As3Be2GePSi (No. 1)
functional: HSE06
mixing enthalpy with respect to I-4 Be2GeSiP4 and I-4 Be2GeSiAs4: 3.993 meV atom⁻¹

As2Be2GeP2Si (No. 1)
functional: SCAN0
mixing enthalpy with respect to I-4 Be2GeSiP4 and I-4 Be2GeSiAs4: 3.871 meV atom⁻¹